Computed values

Q: What does r2SCAN give for a N antisite on the O site in sinoite (disilicon dinitride oxide)?
A: The transition level above valence band (+1/0) is -0.16 eV and the transition level above valence band (0/-1) is 1.49 eV.